{"compound": "Pca2_1 ZrO2 (001) slab in vacuum (6 cation layers)", "system": "c-axis polarization, 27 Å² cell, 3 H2O added to each surface, 1 H⁺ relocated from the positively poled to the negatively poled surface", "method": "PBEsol on r2SCAN+rVV10 geometries", "remark": "not checked against measurements", "surface energy (mean of both faces, relative to the crystal and free H2O at 0 K) [J/m²]": -0.6, "energy with respect to the bulk monoclinic (P21/c) phase and isolated H2O at 0 K [meV per cation]": -125.3, "ΔE_bulk of the parent phase relative to the m-phase (P21/c) [meV per cation]": 52.3}
{"compound": "EtSH adsorbed on bare α-quartz SiO2(0001), closed by siloxane bridges", "system": "coverage 0.70 per nm², intact", "method": "r2SCAN+rVV10", "surface deformation energy [eV]": 0.01, "distortion energy of the adsorbate, E_dist,ads [eV]": 0.00, "interaction energy of adsorbate and substrate frozen in their adsorbed geometries [eV]": -0.31, "nonlocal dispersion contribution to the adsorption energy [eV]": -0.19}
{"compound": "amorphous InGaZnO4", "system": "O atom (bonded to 1 In, 1 Ga and 1 Zn; 3.60 Å from the defect) at interstitial H (charge -1; as a hydroxyl; nearest metals Zn at 2.3 Å, Ga at 2.5 Å, Zn at 2.8 Å, Ga at 2.9 Å and Ga at 3.2 Å)", "method": "r2SCAN meta-GGA", "remark": "such values missed their lab check; a learned potential made the glass; it may ionize in a larger cell; metals trap two of the electrons, and in HSE06 such forms are almost never as stable as charge +1; includes a lasting rearrangement of the glass", "¹⁷O C_Q [MHz]": -3.30, "quadrupolar asymmetry": 0.72}
{"compound": "silicon (100)-(2×1) with a single fluorine on each dimer atom", "system": "etch step (*Si)2(*SiF)Si• + ClF3(g) → (*Si)2(*SiF)SiF + ClF2(g) (the dangling bond taking F from ClF3), simulation cell with a 1.18 nm² cross-section parallel to the surface", "method": "RPBE//r2SCAN+rVV10", "remark": "r2SCAN+rVV10 missed its lab check on barriers; a structure isn't fully relaxed; no saddle was found; other bonds change too; semilocal DFT tends to lower or remove radicals' barriers", "overall barrier height with desorption, max(E_j − E_i) for state j after state i [eV]": 1.48}
{"compound": "amorphous HfO2 between TaN(001) electrodes with 4.8 more O per nm²", "system": "O atom (bonded to 3 Hf at 2.09 to 2.15 Å; 1.9 Å from the defect's centre; 4.3 Å into the amorphous HfO2 from the electrode's outer plane) at an O vacancy (3.8 Å into the amorphous HfO2 from the electrode's outer plane) in a stack", "method": "r2SCAN meta-GGA", "remark": "one small model of the interface; the stack has a lower, rebuilt form", "ground-state net Bader charge on the oxygen atom [e]": -1.40, "electron accumulation on the atom upon its core ionization, counted over bands within approx. 1 eV of the Fermi level": 0.00}
{"compound": "defect complex V_O + 2 H near the heterointerface of an amorphous HfO2 film on amorphous InGaZnO4", "system": "5.7 Å into the a-HfO2 from interface 1", "method": "r2SCAN meta-GGA", "remark": "one site in one model; shallow levels aren't counted; the passivant doesn't stay bonded at the defect; includes a wider rearrangement of the stack", "thermodynamically stable charge state for all Fermi levels in the gap of amorphous InGaZnO4 [e]": 4}
{"compound": "tetragonal tungsten silicide", "space_group": "I4/mmm, No. 139", "system": "C11b phase, under uniaxial tensile stress along [110]", "method": "r2SCAN meta-GGA", "true tensile stress at 1% strain [GPa]": 4.66, "true tensile stress at 2.5% strain [GPa]": 11.1, "true tensile stress at 5% strain [GPa]": 20.1, "true tensile stress at 7.5% strain [GPa]": 27.2, "true tensile stress at 10% strain [GPa]": 32.8}
{"compound": "gas-phase dissociation GaMePh⁻ → GaPh + CH3⁻", "method": "ωB97M-V//ωB97X-D3(BJ)", "remark": "not checked against measurements", "ΔE_diss(0 K) [eV]": 2.60}
{"compound": "gas-phase dissociation Si(nBu)F2 → Si(nBu)F + F", "method": "B2GP-PLYP-D3(BJ)//ωB97X-D3(BJ)", "remark": "not checked against measurements", "bond strength (BDE, 0 K) [eV]": 5.22}
{"compound": "orthorhombic disilicon dinitride oxide", "space_group": "Cmc2_1, No. 36", "system": "Si-site Zn, charge -1, spin 1/2, about C1 symmetry, nucleus: Si with 1 O at 1.62 Å and 3 N at 1.71 to 1.73 Å, 1.73 Å from the atom with the most spin, the higher in isotropic coupling's size of 2 such", "method": "HSE06 hybrid DFT", "spin density integrated over the atom's Voronoi cell [electrons]": -0.001, "spin-up minus spin-down s occupation in the atom's PAW sphere [electrons]": -0.003, "l = 1 component of the spin population in the atom's PAW sphere [electrons]": -0.008, "d-orbital spin population in the atom's PAW sphere [electrons]": 0.004}
{"compound": "reaction MoO2(CH3C(O)CC(CH3)O)(acac)* → MoO2(acac)* + CH3C(O)CC(CH3)O* on Mo(110)", "system": "acac: acetylacetonate", "method": "harmonic transition-state theory on rev-vdW-DF2", "remark": "this method missed its lab check on barriers; the barrier may be too low, as DFT didn't follow the whole path; the barrier may be far too high, as the path may not begin at the reactant's lowest pose", "lg(k_rev/s⁻¹) at 300 °C, site-normalised, unit coverages": -0.9}
{"compound": "gaseous InMeI2⁺", "system": "doublet, cation of: diiodo(methyl)indium", "method": "ωB97X-D3(BJ)", "stockholder (Hirshfeld) charge on In [e]": 0.66, "q_Hirshfeld(CH₃) [e]": 0.04, "Hirshfeld (stockholder) charge of each I atom [e]": 0.15, "Hirshfeld spin population on the In atom": 0.01, "sum of Hirshfeld atomic spin populations over the methyl ligand": 0.00, "Hirshfeld spin density on each iodine atom": 0.50}